DFT results

1. Ge53Te in F-43m: r²SCANh crystallographic density Dx 5.25 g/cc, formation energy ΔEcp relative to the most competing phases 47 meV per atom
2. Sr15Co2Sc2Ti6O35 in P1: DFT-r2SCAN crystallographic density Dx 5.06 g/cc, formation energy ΔEcp relative to the most competing phases 15 meV per atom, cohesive energy of the solid 5.96 eV/atom
3. Os5Pd2 in R-3m: DFT-r2SCAN crystallographic density Dx 19.33 g/cc, formation energy ΔEcp relative to the most competing phases 68 meV per atom, cohesive energy of the solid 6.90 eV/atom, DOS(EF) 0.68 per eV per atom
4. Mg3V2O8 in I-4: r²SCAN+U crystallographic density Dx 3.40 g/cc, formation energy ΔEcp relative to the most competing phases 19 meV per atom; vs experiment: Mg3V2O8 (orthorhombic, Cmce): density 3.473 g/cm³ (calculated from unit cell, X-ray)
5. Si5O4Se6 in I-4: DFT-r2SCAN crystallographic density Dx 2.69 g/cc, cohesive energy of the solid 4.79 eV/atom
6. La7Se10 in I-4: DFT-r2SCAN crystallographic density Dx 6.18 g/cc, formation energy ΔEcp relative to the most competing phases 7 meV per atom, cohesive energy of the solid 5.44 eV/atom, DOS(EF) 0.49 per eV per atom
7. Hf2CN in R-3m: DFT-r2SCAN crystallographic density Dx 13.19 g/cc, formation energy ΔEcp relative to the most competing phases 9 meV per atom, cohesive energy of the solid 7.84 eV/atom, DOS(EF) 0.22 per eV per atom
8. WFe3B4 in Pm: DFT-r2SCAN crystallographic density Dx 9.21 g/cc, formation energy ΔEcp relative to the most competing phases 37 meV per atom, cohesive energy of the solid 6.11 eV/atom, DOS(EF) 0.43 per eV per atom